First-principles data

[r2SCAN meta-GGA] tetragonal ZnNi5Mg2B2 in P4/mbm, #127: resistivity times mean free path along worst axis = 19.2 ×10⁻¹⁶ Ω m²
[r2SCAN+U] Sr4CaFe5O15 in P4/m: resistivity times mean free path along worst axis = 33.1 ×10⁻¹⁶ Ω m², spin polarisation of current = 100 %
[r2SCAN meta-GGA] orthorhombic Al16Pt9Ca2 in Immm, #71: resistivity times mean free path along worst axis = 42.3 ×10⁻¹⁶ Ω m²
[r2SCAN meta-GGA] monoclinic Au6RhSc2 in C2/m, #12: resistivity times mean free path along worst axis = 20.6 ×10⁻¹⁶ Ω m²
[r2SCAN meta-GGA] hexagonal CdAuCe in P-62m, #189: resistivity times mean free path along worst axis = 21.5 ×10⁻¹⁶ Ω m², spin polarisation of current = -12 %
[r2SCAN+rVV10] tetragonal IrBa2SbN in P4/mmm, #123: resistivity times mean free path along worst axis = 163 ×10⁻¹⁶ Ω m²
[r2SCAN meta-GGA] tetragonal Zn2NiTi3 in P4mm, #99: resistivity times mean free path along worst axis = 80.4 ×10⁻¹⁶ Ω m²
[r2SCAN meta-GGA] tetragonal Ga6CuLa in P4/mmm, #123: resistivity times mean free path along worst axis = 33.9 ×10⁻¹⁶ Ω m²
[r2SCAN meta-GGA] tetragonal GaRu5Nb2Si2 in P4/mbm, #127: resistivity times mean free path along worst axis = 74.7 ×10⁻¹⁶ Ω m²
[r2SCAN meta-GGA] hexagonal ordered PtSb0.75As0.25 in P-6m2, #187: resistivity times mean free path along worst axis = 14.2 ×10⁻¹⁶ Ω m²
[r2SCAN meta-GGA] monoclinic MoHf3B4 in Pm, #6: resistivity times mean free path along worst axis = 34.0 ×10⁻¹⁶ Ω m²
[r2SCAN meta-GGA] rhombohedral Ga12NbMg6 in R-3, #148: resistivity times mean free path along worst axis = 17.4 ×10⁻¹⁶ Ω m²
[r2SCAN meta-GGA] SrIn6Sn in Cmmm: resistivity times mean free path along worst axis = 14.4 ×10⁻¹⁶ Ω m²
[r2SCAN meta-GGA] monoclinic Ga2Sr3 in C2/c, #15: resistivity times mean free path along worst axis = 37.6 ×10⁻¹⁶ Ω m²
[r2SCAN meta-GGA] monoclinic Au3CuMg in C2/c, #15: resistivity times mean free path along worst axis = 11.6 ×10⁻¹⁶ Ω m²
[r2SCAN meta-GGA] BaCuMnS3 in Cmcm: resistivity times mean free path along worst axis = 61.9 ×10⁻¹⁶ Ω m², spin polarisation of current = 99 %
[r2SCAN meta-GGA] orthorhombic ordered Mg0.4Zn0.6 in Fdd2, #43: resistivity times mean free path along worst axis = 14.8 ×10⁻¹⁶ Ω m²
[r2SCAN meta-GGA] rhombohedral SnAg2Ca4 in R-3m, #166: resistivity times mean free path along worst axis = 34.5 ×10⁻¹⁶ Ω m²
[r2SCAN meta-GGA] FeRhGe in P4/nmm: resistivity times mean free path along worst axis = 96.2 ×10⁻¹⁶ Ω m²
[r2SCAN meta-GGA] triclinic PtNi in P1, #1: resistivity times mean free path along worst axis = 12.4 ×10⁻¹⁶ Ω m², spin polarisation of current = 49 %
[r2SCAN meta-GGA] CoZnIn in Pmmm: resistivity times mean free path along worst axis = 56.3 ×10⁻¹⁶ Ω m²
[r2SCAN meta-GGA] tetragonal Pt4Pd4Nb in I4/mmm, #139: resistivity times mean free path along worst axis = 10.4 ×10⁻¹⁶ Ω m²
[r2SCAN meta-GGA] tetragonal CuNi6Mo2 in P42/mnm, #136: resistivity times mean free path along worst axis = 32.4 ×10⁻¹⁶ Ω m²
[r2SCAN meta-GGA] tetragonal AuPt2Pd9 in P4/mmm, #123: resistivity times mean free path along worst axis = 7.87 ×10⁻¹⁶ Ω m², spin polarisation of current = 7 %
[r2SCAN meta-GGA] hexagonal PdAs in P63/mmc, #194: resistivity times mean free path along worst axis = 10.5 ×10⁻¹⁶ Ω m²
[r2SCAN meta-GGA] orthorhombic Mn5Ge in Cmmm, #65: resistivity times mean free path along worst axis = 17.8 ×10⁻¹⁶ Ω m², spin polarisation of current = -1 %
[r2SCAN meta-GGA] rhombohedral In4Pt3Ba in R-3m, #166: resistivity times mean free path along worst axis = 46.7 ×10⁻¹⁶ Ω m²
[r2SCAN meta-GGA] monoclinic InNi2Sc8 in C2/m, #12: resistivity times mean free path along worst axis = 105 ×10⁻¹⁶ Ω m²
[r2SCAN meta-GGA] Zr4PtZn3 in Pmm2: resistivity times mean free path along worst axis = 42.8 ×10⁻¹⁶ Ω m²
[r2SCAN meta-GGA] monoclinic Au3Ag4Mn in C2/m, #12: resistivity times mean free path along worst axis = 16.8 ×10⁻¹⁶ Ω m²
[r2SCAN meta-GGA] Mg2CuIn in P63/mmc: resistivity times mean free path along worst axis = 20.2 ×10⁻¹⁶ Ω m²
[r2SCAN meta-GGA] orthorhombic AuNb2N in Cmcm, #63: resistivity times mean free path along worst axis = 47.7 ×10⁻¹⁶ Ω m²